HfTe2 (hafnium telluride) in P6_3mc, #186
functional: LDA
density of states N(E) averaged over approximately E_F ± 0.2 eV: 0.328 states/eV per atom

CrCoGe in P-62m
functional: r2SCAN
remark: doubtful: it relaxed to a cell whose proportions differ from the given one's by over 8%
density of states N(E) averaged over approximately E_F ± 0.2 eV: 0.514 states/eV per atom
spin polarisation in the vicinity of the Fermi level: 57.76 %
G_VRH: 68.09 GPa
Young's modulus (Voigt–Reuss–Hill average): 178.1 GPa
c11: 262.3 GPa
c12: 102.9 GPa

CsCl-type CoGa, +1.5% biaxial strain in the (111) plane
functional: WC
density of states N(E) averaged over approximately E_F ± 0.2 eV: 0.733 states/eV per atom
average Fermi velocity: 2.574 10⁵ m/s

Sc2TaFe intermetallic in Imm2, #44
functional: OFR2
density of states N(E) averaged over approximately E_F ± 0.2 eV: 0.627 states/eV per atom
average Fermi velocity: 3.249 10⁵ m/s

PdNb2Te6 in C2/m, -1.5% uniaxial strain along [010]
functional: rVV10
density of states N(E) averaged over approximately E_F ± 0.2 eV: 0.276 states/eV per atom
strain energy per atom: 1.457 meV per atom
σ (uniaxial, tension positive): -1.200 GPa

In4BP5 in R3m, #160
functional: r²SCAN+SOC
density of states N(E) averaged over approximately E_F ± 0.2 eV: 0.026 states/eV per atom

Na2Sc2As2O in I4/mmm
functional: TPSS
density of states N(E) averaged over approximately E_F ± 0.2 eV: 0.095 states/eV per atom

CaFeNiSi2 (calcium iron nickel silicide) in I-4m2, #119
functional: r²SCAN-L
remark: doubtful: the average over energy may be far from the value at the Fermi level itself, and can even change the other way
density of states N(E) averaged over approximately E_F ± 0.2 eV: 0.453 states/eV per atom

PtNi7 intermetallic in P-6m2, #187, -1.2% biaxial strain in the (0001) plane
functional: PBEsol
density of states N(E) averaged over approximately E_F ± 0.2 eV: 1.814 states/eV per atom
spin polarisation in the vicinity of the Fermi level: -78.14 %
highest spin moment of any atom: 0.722 μB
strain energy per atom: 4.263 meV per atom
mean in-plane stress σ_∥ (positive = tensile): -5.694 GPa

RuNiGeSi in P2_1, #4
functional: r2SCAN
remark: doubtful: the average over energy may be far from the value at the Fermi level itself, and can even change the other way
density of states N(E) averaged over approximately E_F ± 0.2 eV: 0.198 states/eV per atom

ZrRhAl5 in P4/mmm
functional: AM05
density of states N(E) averaged over approximately E_F ± 0.2 eV: 0.325 states/eV per atom

Lu2C (lutetium carbide) in P-3m1, #164
functional: PBEsol
density of states N(E) averaged over approximately E_F ± 0.2 eV: 0.765 states/eV per atom
average Fermi velocity: 2.346 10⁵ m/s
c11: 169.4 GPa
c12: 52.57 GPa
c13: 14.74 GPa
c33: 134.4 GPa